Computed values

[PBEsol] Zn6Si2NF in Fm-3m, no. 225: atomic volume = 14 Å^3/atom
[PBEsol] MnCo5Ga2 in I4/mmm, no. 139, +2% equibiaxial strain in (110): calculated energy gap = 0.0 eV
[SOGGA] Ta4O5 in I4/m, no. 87: calculated energy gap = 0.0 eV
[TPSS] Ga2PAs in P-3m1: density of states within about 0.4 eV of the Fermi energy = 0.377 states/eV per atom
[PBEsol] TaWIrCo5 in Amm2, no. 38: density of states within about 0.2 eV of the Fermi energy = 0.869 states/eV per atom, Voigt–Reuss–Hill shear modulus = 152.7 GPa, Hill-averaged Young's modulus = 392.6 GPa, VRH Poisson's ratio = 0.286, aggregate compressional wave velocity VP = 5.865 km s⁻¹, transverse acoustic velocity vT in polycrystalline form = 3.212 km s⁻¹
[r2SCAN] Ir2Ni12CuAg in Cmmm, no. 65: unit-cell edge length a = 7.052 angstrom, unit-cell parameter b = 10.20 angstrom, lattice constant c = 5.160 angstrom, mass per unit volume = 11.28 g cm⁻³, mean NN distance = 2.461 angstrom
[PBEsol] Sr2Nb2O7 in Cmc21, -4.5% biaxial strain in the (001) plane: calculated energy gap = 3.1 eV; vs experiment: unstrained Sr2Nb2O7 (layered perovskite, Cmc21): band gap = 4.0 eV
[PBEsol] V4Mo3Co in P4/mmm: atomic volume = 13 Å^3/atom
[PET-OMat-S (machine-learned potential)] Ir2SnPb7 in Cm, no. 8, +1% equibiaxial strain in (001): atomic volume = 27 Å^3/atom
[r2SCAN] AgNaVF6 in F-43m, no. 216: atomic volume = 16 Å^3/atom
[r2SCAN] SrTiH4 in R-3m, at 4 GPa: change in cell volume = -5.052 %
[LDA] Na2NbVS4 in P-6m2, no. 187: E_form = -1.4 eV atom⁻¹